Computed values

With MACE-MPA-0 (machine-learned potential), we obtain for In₂GeSiO₇ (Cm) (biaxially strained by +1.5% in the (100) plane) an atomic volume of 13.1 Å^3/atom.